DFT results

When polar orthorhombic ZrO2 (space group Pca2_1) with 3.12% of the cations replaced by Sr and 3.12% by W (mechanically free, single SQS configuration Zr30SrWO64, uniform polarization flip, spacer layers turn polar and polar layers turn into spacers) is calculated with r²SCAN+rVV10, the volume per cation site (at the transition state) is 34.37 Å³ and the calculated band gap (at the transition state) is 3.17 eV.

We ran r²SCAN+rVV10 on antipolar orthorhombic (Pbca) ZrO2 with Mg on 3.12% of the cation sites and Mo on 3.12% of the cation sites (stress-free, one quasi-random Zr30MgMoO64 cell) and found that its volume per cation site is 33.46 Å³.

We ran r²SCAN+rVV10 on polar orthorhombic (Pca21) Hf0.5Zr0.5O2 with Lu on 6.25% of the cation sites and compensating vacancies on 1.56% of the O sites ((001) film at -2% biaxial strain, one quasi-random Hf15Zr15Lu2O63 cell, uniform polarization reversal with oxygen crossing the cation planes, through Pbcm) and found that its volume per cation site (at the transition state) is 32.58 Å³ and its calculated band gap (at the transition state) is 3.48 eV.

When scandium and molybdenum co-doped ZrO2, antipolar orthorhombic phase (Pbca), at 6.25% and 3.12% of cation sites, respectively (fully relaxed, single Zr29Sc2MoO64 SQS) is calculated with r²SCAN+rVV10, the volume per cation site is 33.43 Å³.

We ran r²SCAN+rVV10 on zb-GaN:Li,Ta with Li on 16.7% and Ta on 16.7% of cation sites (fully relaxed, single Ga32Li8Ta8N48 SQS) and found that its volume per cation site is 23.65 Å³.

We ran r²SCAN+rVV10 on wurtzite GaN with Zn on 16.7% of the cation sites and Ti on 16.7% of the cation sites ((0001) film at 0% biaxial strain, one quasi-random Ga32Zn8Ti8N48 cell, uniform polarization reversal through the layered hexagonal structure) and found that its volume per cation site (at the transition state) is 21.91 Å³, its c/a ratio (at the transition state) is 1.531 and its calculated band gap (at the transition state) is 1.42 eV.

When rock salt AlN with Ga on 8.33% of the cation sites and Lu on 8.33% of the cation sites (stress-free, one quasi-random Al40Ga4Lu4N48 cell) is calculated with r²SCAN+rVV10, the volume per cation site is 17.59 Å³.

When wurtzite GaN with Cr on 4.17% of the cation sites (stress-free, one quasi-random Ga46Cr2N48 cell) is calculated with r²SCAN+rVV10, the volume per cation site is 22.66 Å³, the c/a ratio is 1.622, the mean internal parameter u is 0.3777 and the net spin moment of the cell (from a start with parallel spins) is 6 μB.

We ran r²SCAN+rVV10 on polar orthorhombic ZrO2 (space group Pca2_1) with 6.25% of the cations replaced by Mg and 12.5% by Nb (cell relaxed to zero stress, single Zr26Nb4Mg2O64 SQS, all units switched together through Pbcm, oxygen penetrating the cation planes) and found that its volume per cation site (at the transition state) is 32.66 Å³ and its calculated band gap (at the transition state) is 3.03 eV.

We ran r²SCAN+rVV10 on polar orthorhombic (Pca21) HfO2 with Sc on 6.25% of the cation sites and compensating vacancies on 1.56% of the O sites ((001) film at 0% biaxial strain, one quasi-random Hf30Sc2O63 cell, uniform polarization reversal with oxygen crossing the cation planes, through Pbcm) and found that its volume per cation site (at the transition state) is 32.47 Å³ and its calculated band gap (at the transition state) is 3.84 eV.

We ran r²SCAN+rVV10 on polar orthorhombic ZrO2 (space group Pca2_1) with 3.12% of the cations replaced by Mg and 6.25% by Nb (cell relaxed to zero stress, single Zr29Nb2MgO64 SQS, all units switched together through Pbcm, oxygen penetrating the cation planes) and found that its volume per cation site (at the transition state) is 32.83 Å³ and its calculated band gap (at the transition state) is 3.66 eV.

When Ba-doped monoclinic HfO2 (P21/c) with Ba on 6.25% of cation sites and charge-compensating vacancies on 3.12% of O sites (0% biaxial strain relative to the polar phase's (111) plane, lowest-energy orientation for this phase, one Hf30Ba2O62 SQS cell) is calculated with r²SCAN+rVV10 (remark: the monoclinic phase is strongly distorted), the volume per cation site is 35.29 Å³ and the mean in-plane stress (positive if tensile) is 1.1 GPa.

When polar orthorhombic (Pca21) ZrO2 with V on 6.25% of the cation sites and N on 3.12% of the anion sites (stress-free, one quasi-random Zr30V2O62N2 cell) is calculated with r²SCAN+rVV10, the volume per cation site is 33.82 Å³ and the mean polar displacement of the anions from their fluorite sites is 0.262 Å.

We ran r²SCAN+rVV10 on wurtzite GaN with In on 16.7% of the cation sites ((0001) film at +3% biaxial strain, one quasi-random Ga40In8N48 cell, lowest unconstrained path found for polarization reversal in 48 formula units) and found that its volume per cation site (at the transition state) is 25.16 Å³, its c/a ratio (at the transition state) is 1.568 and its calculated band gap (at the transition state) is 1.44 eV.

When zinc and tungsten co-doped ZrO2, antipolar orthorhombic phase (Pbca), at 6.25% and 6.25% of cation sites, respectively (fully relaxed, single Zr28Zn2W2O64 SQS) is calculated with r²SCAN+rVV10, the volume per cation site is 33.25 Å³.

When polar orthorhombic (Pca21) HfO2 with Ti on 6.25% of the cation sites (+2% biaxial strain relative to the polar phase's (001) plane, lowest-energy orientation for this phase, one Hf30Ti2O64 SQS cell) is calculated with r²SCAN+rVV10, the volume per cation site is 33.61 Å³ and the mean in-plane stress (positive if tensile) is 5.6 GPa.

We ran r²SCAN+rVV10 on wurtzite Al0.75Sc0.25N with P on 4.17% of the anion sites (stress-free, one quasi-random Al36Sc12P2N46 cell, uniform polarization reversal through the layered hexagonal structure) and found that its volume per cation site (at the transition state) is 21.95 Å³, its c/a ratio (at the transition state) is 1.272 and its calculated band gap (at the transition state) is 1.73 eV.

We ran r²SCAN+rVV10 on Se-doped wurtzite Zn0.67Mg0.33O (8.33% anion substitution) (σ = 0, Zn32Mg16O44Se4 SQS (one configuration), homogeneous P reversal, wurtzite → h-BN-like → inverted wurtzite) and found that its volume per cation site (at the transition state) is 23.97 Å³, its c/a ratio (at the transition state) is 1.279 and its calculated band gap (at the transition state) is 1.71 eV.

When the polar Pca2₁ phase of Hf0.5Zr0.5O2 with 6.25 cat.% Ca and compensating vacancies on 3.12% of O sites ((111)-oriented film at 0% epitaxial strain, biaxial, one Hf15Zr15Ca2O62 special quasirandom structure, uniform switching through the t-phase) is calculated with r²SCAN+rVV10 (remark: the tetragonal structure is distorted), the volume per cation site (at the transition state) is 33.70 Å³ and the calculated band gap (at the transition state) is 4.15 eV.

When Hf0.75Zr0.25O2 in the tetragonal P42/nmc structure with Sc replacing 12.5% of the cations, charge-balanced by vacancies on 3.12% of the O sites (fully relaxed, single Hf21Zr7Sc4O62 SQS) is calculated with r²SCAN+rVV10, the volume per cation site is 32.76 Å³.

When the polar Pca2₁ phase of ZrO2 with 6.25 cat.% In and compensating vacancies on 1.56% of O sites (+2% biaxial strain relative to the polar phase's (111) plane, lowest-energy orientation for this phase, one Zr30In2O63 SQS cell) is calculated with r²SCAN+rVV10, the volume per cation site is 34.80 Å³ and the mean in-plane stress (positive if tensile) is 5.8 GPa.

We ran r²SCAN+rVV10 on wurtzite ZnS with Mg on 33.3% of the cation sites (stress-free, one quasi-random Zn32Mg16S48 cell, lowest unconstrained path found for polarization reversal in 48 formula units) and found that its volume per cation site (at the transition state) is 41.67 Å³, its c/a ratio (at the transition state) is 1.629 and its calculated band gap (at the transition state) is 2.97 eV.

When orthorhombic Pca2_1 Hf0.5Zr0.5O2 with Al and Sc on 3.12% and 3.12% of the cation sites and compensating V_O on 1.56% of the O sites (cell relaxed to zero stress, single Hf15Zr15AlScO63 SQS, all units switched together through Pbcm, oxygen penetrating the cation planes) is calculated with r²SCAN+rVV10, the volume per cation site (at the transition state) is 32.67 Å³ and the calculated band gap (at the transition state) is 4.04 eV.

We ran r²SCAN+rVV10 on polar orthorhombic (Pca21) Hf0.5Zr0.5O2 with Sn on 6.25% of the cation sites ((111)-oriented film at +2% epitaxial strain, biaxial, one Hf15Zr15Sn2O64 special quasirandom structure, uniform switching through the t-phase) and found that its volume per cation site (at the transition state) is 34.06 Å³ and its calculated band gap (at the transition state) is 4.45 eV.

We ran r²SCAN+rVV10 on the polar Pca2₁ phase of HfO2 with 12.5 cat.% Sc and compensating vacancies on 3.12% of O sites (-2% biaxial strain relative to the polar phase's (111) plane, lowest-energy orientation for this phase, one Hf28Sc4O62 SQS cell) and found that its volume per cation site is 32.47 Å³ and its mean in-plane stress (positive if tensile) is -6.6 GPa.

We ran r²SCAN+rVV10 on La,H-codoped polar orthorhombic ZrO2 (Pca2₁) with La on 3.12% of cation sites and H on 1.56% of anion sites (cell relaxed to zero stress, single Zr31LaO63H SQS, all units switched together through Pbcm, oxygen penetrating the cation planes) and found that its volume per cation site (at the transition state) is 33.39 Å³ and its calculated band gap (at the transition state) is 4.44 eV.

When polar orthorhombic (Pca21) Hf0.75Zr0.25O2 with Ti on 3.12% of the cation sites (fully relaxed, single Hf23Zr8TiO64 SQS) is calculated with r²SCAN+rVV10, the volume per cation site is 33.16 Å³ and the mean polar displacement of the anions from their fluorite sites is 0.286 Å.

When Y-substituted AlN in the layered hexagonal phase, kept flat, with Y at 8.33% cation-site occupancy (epitaxial constraint: wurtzite-phase (0001), biaxial strain -1%, single quasirandom configuration, Al44Y4N48) is calculated with r²SCAN+rVV10, the volume per cation site is 19.51 Å³, the c/a ratio is 1.463 and the mean in-plane stress (positive if tensile) is -37.1 GPa.

When wurtzite GaN with P on 8.33% of the anion sites (stress-free, Ga48P4N44 cell) is calculated with r²SCAN+rVV10, the volume per cation site is 23.81 Å³, the c/a ratio is 1.629 and the mean internal parameter u is 0.3766.

When the polar Pca2₁ phase of HfO2 with 6.25 cat.% La and compensating vacancies on 1.56% of O sites ((001) thin film, in-plane biaxial strain 0%, one Hf30La2O63 quasirandom supercell, homogeneous ferroelectric switching along the Pbcm path in which O²⁻ penetrates the cation planes) is calculated with r²SCAN+rVV10, the volume per cation site (at the transition state) is 33.17 Å³ and the calculated band gap (at the transition state) is 3.95 eV.

We ran r²SCAN+rVV10 on the polar Pca2₁ phase of ZrO2 with 6.25 cat.% Tm and compensating vacancies on 1.56% of O sites (stress-free, one Zr30Tm2O63 SQS, homogeneous ferroelectric reversal along the tetragonal-mediated path) (remark: 4f levels left out) and found that its volume per cation site (at the transition state) is 34.17 Å³ and its calculated band gap (at the transition state) is 4.11 eV.

When hexagonal wurtzite AlN with a cation-site Zn fraction of 4.17% and an anion-site O fraction of 4.17% (σ = 0, Al46Zn2N46O2 SQS (one configuration), homogeneous P reversal, wurtzite → h-BN-like → inverted wurtzite) is calculated with r²SCAN+rVV10, the volume per cation site (at the transition state) is 19.67 Å³, the c/a ratio (at the transition state) is 1.297 and the calculated band gap (at the transition state) is 3.72 eV.